First-principles data

an O vacancy with added Cl near the interface of amorphous HfO2 on monolayer MoS2, 1.1 Å into the amorphous HfO2 from interface 1; HSE06+D3(BJ) (remark: one site in one model; the defect moves or rebonds away from this site; a lower structure may be missing; not checked against measurements); Cl binding energy vs. the free atom, positive when bound, EF at the 1L-MoS2 VBM 1.26 eV; binding energy (positive if bound) relative to a free Cl atom, Fermi level at mid-gap of monolayer MoS2 2.32 eV; ΔEb (positive if bound) vs. a free Cl atom, EF = Ec of monolayer MoS2 3.38 eV
Ge dangling bond (backed by three Si) with added Cl near the interface of SiO2 on relaxed Si0.75Ge0.25(001), distance from interface 2 into the Si0.75Ge0.25: 0.6 Å; HISS (remark: one site in one model; the site was built around H, so may be tight; a lower structure may be missing; not checked against measurements); energy gain on capture of a free Cl atom (positive if bound) without change of the charge state 0 3.14 eV; chlorine binding energy referenced to the free atom (Fermi energy at the Si0.75Ge0.25 valence-band maximum, positive if favourable) 3.14 eV; energy gain on capture of a neutral Cl atom from vacuum (Fermi level at the centre of the Si0.75Ge0.25 gap, positive if exothermic) 3.14 eV; Eb vs. free Cl atom (EF = Ec of Si0.75Ge0.25, > 0 if bound) 2.50 eV
Cl-decorated V_O near the interface of HfO2/SiO2/Si(001), 0.1 Å inside the amorphous SiO2 layer from interface 1, the top (001) Si face; DFT-r2SCAN (remark: one site in one model; the passivant doesn't stay bonded at the defect; its rebonding leaves an atom further out short of a bond; not checked against measurements); energy gain on capture of a free Cl atom (positive if bound) without change of the charge state 0 2.12 eV
oxygen vacancy with incorporated chlorine near the interface between amorphous Al2O3 and the amorphous SiO2 beneath it, 1.2 Å from interface 1 on the amorphous Al2O3 side; DFT-r2SCAN (remark: one site in one model; a nearby site is lower; a lower state of another sort isn't counted; includes a wider rearrangement of the stack; a lower structure may be missing; not checked against measurements); binding energy with respect to atomic Cl (positive = exothermic binding) at EF = EV of amorphous Al2O3 1.23 eV; binding energy Eb referenced to an isolated Cl atom, positive for a bound state, for the Fermi level at the middle of the amorphous Al2O3 band gap 3.41 eV